| compound | case | method | remark | result |
|---|---|---|---|---|
| fcc Cu(111) / L12 Ni3Si(111) junction | ordered bottom → top, 4:1 lateral supercell, strained ≤1.6%, close-packed directions in parallel | DFT (r2SCAN) | this method missed its lab check; an idealized interface; it has moments that may be an artifact | work of adhesion of Ni3Si on Cu 3.37 J m⁻² |
| the CsCl-type IrAl(110) / 7 atomic planes of N-terminated rock-salt TaN(111) / CsCl-type IrAl(110) junction | listed from the bottom up, matched at 8:12:8 surface cells, strained by up to 3.2%, each crystal's close-packed rows turned from the last one's by 7° then 7° | DFT (r2SCAN) | this method missed its lab check; an idealized interface; a layer is distorted or partly rebuilt; counted to the lower form of the bare face | work of adhesion between the lower IrAl and the TaN 1.35 J m⁻²; adhesion work between TaN and the top IrAl 1.20 J m⁻² |
| N-terminated rock-salt TaN(111) / CsCl-type RuAl(110) junction | written bottom/top, 12:8 surface unit cells matched, mismatch strain up to 2.2%, each crystal twisted by 8° from the previous one (close-packed rows) | DFT (r2SCAN) | this method missed its lab check; an idealized interface; a layer is distorted or partly rebuilt; counted to the lower form of the bare face; it has moments that may be an artifact | work of adhesion Wad of the TaN (lower)/RuAl (upper) interface 1.99 J m⁻² |
| CoSi(001)/TaN(111)/CoSi(001) junction with B20 CoSi leads and 7 atomic planes of Ta-terminated rock-salt TaN | bottom layer first, near-coincidence cell with 5, 12 and 5 surface unit cells, strain no more than 2.7%, twist angles between neighbouring crystals' close-packed directions θ1 = 7°, θ2 = 7° | DFT-PBEsol | the same calculation in r2SCAN missed its lab check; an idealized interface | work of adhesion between the lower CoSi and the TaN 4.61 J m⁻² |